Simulation summary

[r2SCAN ΔSCF on r2SCAN+rVV10 geometries] hydroxylated α-cristobalite SiO₂(101) (single silanols, 4.9 OH/nm²), N atom (in C16H42N4Zr; bonded to H, 2 C and Zr; donating an H bond to O) of reacted Zr(NEt2)4 (turned into C16H42N4Zr (with H2 from the slab, on O)), 0.61 nm⁻² coverage (remark: not checked against measurements; other products may be lower): core-level N 1s binding-energy shift (relative to N bonded to 2 C and Zr in gaseous Zr(NEt2)4) = 2.53 eV, initial-state part of the N 1s shift (relative to N bonded to 2 C and Zr in gaseous Zr(NEt2)4) = 2.73 eV, final-state (screening) part of the N 1s shift (relative to N bonded to 2 C and Zr in gaseous Zr(NEt2)4) = -0.20 eV
[PBEsol ΔSCF on r2SCAN geometries] β-silicon nitride (P6₃/m, hexagonal), Si vacancy, charge -4, atom: N with 2 Si at 1.58 to 1.59 Å, 1.6 Å from the defect (remark: such values missed their lab check): N 1s core-level shift relative to the same site in the perfect crystal = -4.52 eV, N 1s BE shift referenced to the mean over N sites in the pristine host = -4.81 eV